First-principles data

Within SevenNet-l3i5 (machine-learned potential), BeHgZn2S4 (space group R3m) is found to have an E_form of -0.63 eV per atom.

Within r2SCAN, TaLi3O4 (space group C2/m) (+1% isotropic strain within the (001) plane) (remark: without LO-TO splitting) is found to have a maximum zone-center phonon frequency (no LO-TO splitting) of 761 cm^-1.

BeMnGeSiAs4 (space group I-4) was studied in PBEsol (remark: without LO-TO splitting), where its maximum zone-center phonon frequency (no LO-TO splitting) equals 491 cm^-1.

Within PBEsol, Pb2La2S3OCl2 (space group Pm) is found to have an E_form of -1.75 eV per atom.

full-Heusler AlRu2Ti was studied in r2SCAN, where its electronic density of states near the Fermi level (within about 0.2 eV) equals 0.881 states/eV per atom and its average electron speed at the Fermi level equals 3.467 10⁵ m/s.

Within PBEsol+SOC, MnFe2Ga (space group Fm-3m) (on the lattice of MnFe2Si) is found to have an electronic density of states near the Fermi level (within about 0.2 eV) of 0.392 states/eV per atom, a maximum site-projected spin moment of 2.191 Bohr magnetons and a maximum absolute local orbital moment of 0.006 Bohr magnetons.

Within ωB97X, GaCo2LiO4 (space group I-42m) is found to have a computed band gap Eg of 8.13 eV.

Within r2SCAN, Ge4SSeTe2 (space group R3m) (remark: without LO-TO splitting) is found to have a maximum zone-center phonon frequency (no LO-TO splitting) of 239 cm^-1.